DFT results

r²SCAN run on HfO2 (Pca2_1), missing Hf atom neighboring H in an interstitial position, charge -3, C1 symmetry, atom: the defect's H, with 1 O as neighbours finished: H···O distance to the nearest acceptor that the O–H bond points toward = 2.32 Å, R(O···O) to the nearest acceptor faced by the O–H group = 2.75 Å, θ(O-H...O) to the closest acceptor in front of the O-H bond = 106 degrees
r²SCAN run on InGaZnO4 (P2/m), Zn-site Mg neighboring H in an interstitial position, Ga and Zn ordered in rows, charge +1, C1 symmetry, atom: the defect's H, with 1 O as neighbours finished: H···O distance to the nearest acceptor that the O–H bond points toward = 2.09 Å, R(O···O) to the nearest acceptor faced by the O–H group = 2.78 Å, θ(O-H...O) to the closest acceptor in front of the O-H bond = 127 degrees